Calculated properties

tetragonal Ti2TaAl5 [P4/mmm], Nb atom occupying a Ta lattice site, 1-in-4 replacement | GGA-PBEsol | substitution energy -0.23 eV
SnGe2 [P3m1], Al substituting for Ge (next to 4 Sn), 1 in 16 | r²SCAN | substitution energy 0.44 eV
Zr4Al2CS [P-3m1], N substituting for C, 1 in 4 | GGA-PBEsol | substitution energy -2.25 eV
GeBi2Sb2Te7 [P3m1], Sn substituting for Bi (site 1 of 2), 1 in 6 | SevenNet-0 (machine-learned potential) (remark: doubtful: it includes the strain energy of another functional's geometry) | substitution energy 0.00 eV
rhombohedral ordered Ge0.75Si0.25 [R3m], P atom occupying a Ge lattice site (next to 1 Ge and 3 Si), 1-in-21 replacement | revPBE (remark: doubtful: it includes the strain energy of another functional's geometry) | substitution energy 0.62 eV
triclinic Ti2NbVO8 [P1], Pb atom occupying a Ti lattice site (site 2 of 2), 1-in-6 replacement | DFT-LDA | substitution energy 5.81 eV
monoclinic Li5Al4 [C2/m], Ge atom occupying an Al lattice site (next to 3 Al and 11 Li), 1-in-32 replacement | GGA-PBE | substitution energy -0.30 eV
trigonal ordered AlAs0.5P0.5 [P3m1], In atom occupying an Al lattice site (site 5 of 6), 1-in-18 replacement | MACE-MPA-0+D3(BJ) (machine-learned potential) | substitution energy 0.77 eV
Zr2AlC MAX phase [P6_3/mmc], S atom occupying a C lattice site, 1-in-8 replacement | vdW-DF-cx (remark: doubtful: it includes the strain energy of another functional's geometry) | substitution energy -1.25 eV
trigonal Hf3S5Se [P3m1], Cl atom occupying a S lattice site (site 1 of 5), 1-in-20 replacement | PBE+D3(BJ) | substitution energy -0.02 eV
alpha-Al2O3 [R-3c], vanadium atom occupying an Al lattice site, 1-in-16 replacement | r²SCAN | substitution energy 2.27 eV
monoclinic Ga4AlP2As3 [Cm], Ge atom occupying an As lattice site (site 2 of 3), 1-in-9 replacement | AM05 (remark: doubtful: it includes the strain energy of another functional's geometry) | substitution energy 1.23 eV
hexagonal Mg2Sc [P6_3/mmc], Ag atom occupying a Mg lattice site, 1-in-16 replacement | PET-MAD-S 1.6 (machine-learned potential) | substitution energy -0.04 eV
Ge3N4 [I-43d], Sb substituting for Ge, 1 in 12 | SevenNet-0 (machine-learned potential) | substitution energy 1.89 eV
MoP [P3m1], C substituting for P, 1 in 18 | MACE-MPA-0 (machine-learned potential) | substitution energy 2.50 eV
cubic LiPd2Sn [Fm-3m], Zn atom occupying a Li lattice site, 1-in-8 replacement | AM05 (remark: doubtful: it includes the strain energy of another functional's geometry) | substitution energy 0.31 eV
trigonal ordered GaP0.5As0.5 [P3m1], S atom occupying a P lattice site, 1-in-9 replacement | PET-OMat-S (machine-learned potential) | substitution energy -0.02 eV
cubic Si4GeC3 [P-43m], N atom occupying a C lattice site, 1-in-12 replacement | PBEsol+D3(BJ) (remark: doubtful: it includes the strain energy of another functional's geometry) | substitution energy -1.45 eV
trigonal ordered MoS1.5Se0.5 [P-3m1], Te atom occupying a Se lattice site, 1-in-6 replacement | r2SCAN+D3(BJ) | substitution energy 0.93 eV
rhombohedral PbSnSTe [R3m], Ga atom occupying a Pb lattice site, 1-in-7 replacement | DFT-LDA (remark: doubtful: it includes the strain energy of another functional's geometry) | substitution energy 0.39 eV
tetragonal In2AlAs3 [I-4m2], Si atom occupying an Al lattice site, 1-in-5 replacement | PBE+D3 (remark: doubtful: it includes the strain energy of another functional's geometry) | substitution energy 1.73 eV
tetragonal PtCuAl4 [I422], Ru atom occupying a Pt lattice site, 1-in-4 replacement | PET-OMat-S (machine-learned potential) | substitution energy 0.79 eV
simple cubic Ge, Si substitutional, 1-in-32 replacement | r²SCAN | substitution energy 0.53 eV
ZrSnSSe3 [P3m1], Al substituting for Sn, 1 in 4 | LAK (remark: doubtful: it includes the strain energy of another functional's geometry) | substitution energy -0.22 eV